Simulation summary

Compound; Symmetry; Case; Theory; Density of states within about 0.2 eV of the Fermi level [states/eV per atom]
Cu3AsSe3S; R3m; at 1 GPa; r2SCAN; 0.338